Formula; System; Theory; Remark; Segregation energy from a substitutional site in bulk W (negative if bound) [eV]
Al solute atom in the [001]-tilt Σ5 (310) symmetric grain boundary of bcc W; replacing W at the most open boundary site, coverage of one solute atom per 0.79 nm²; r²SCAN; this method missed its lab check; -0.06